Within HSE06+BSE, AsOF (P2_1, No. 4) is found to have a ground-state direct-exciton binding energy of 1.209 eV, an E_opt (first bright exciton) of 4.415 eV and a n at 589 nm including e–h interaction of 1.957. Within HSE06+BSE, BaHfAs2O8 (C2/m, No. 12) is found to have a ground-state direct-exciton binding energy of 1.441 eV, an E_opt (first bright exciton) of 4.684 eV and a n at 589 nm including e–h interaction of 1.812. Sc6WO12 (R-3, No. 148) was studied in G0W0+BSE, where its ground-state direct-exciton binding energy equals 1.245 eV, its E_opt (first bright exciton) equals 4.711 eV and its n at 589 nm including e–h interaction equals 2.157. La4Ti3O12 (R-3) was studied in HSE06+BSE (remark: doubtful), where its ground-state direct-exciton binding energy equals 0.415 eV and its n at 589 nm including e–h interaction equals 2.418. face-centered cubic argon (pressurized to 1.5 GPa) was studied in HSE06+BSE, where its ground-state direct-exciton binding energy equals 1.901 eV, its E_opt (first bright exciton) equals 8.622 eV and its n at 589 nm including e–h interaction equals 1.490. In the lab, Ar (solid, Fm-3m) at ambient pressure shows an exciton binding energy of 2.1 eV (single crystal, n=1 Frenkel exciton) and a refractive index of 1.291 (at 589 nm, 20 K). Within HSE06+BSE, BaTeF6 (C2) is found to have a ground-state direct-exciton binding energy of 1.776 eV, an E_opt (first bright exciton) of 4.258 eV, an energy at which optical absorption first reaches 10 per micrometre of 4.120 eV, a reflectance (589 nm) of 7.324 % and an index of refraction at 589 nm of 1.742. C4H4O2 (P2_1, No. 4) (+3% biaxial strain parallel to (001)) was studied in G0W0+BSE, where its ground-state direct-exciton binding energy equals 2.949 eV, its E_opt (first bright exciton) equals 5.353 eV and its n at 589 nm including e–h interaction equals 1.581. NaLaZr2O6 (R3, No. 146) was studied in HSE06+BSE (remark: doubtful), where its ground-state direct-exciton binding energy equals 0.663 eV, its E_opt (first bright exciton) equals 4.985 eV and its n at 589 nm including e–h interaction equals 2.177.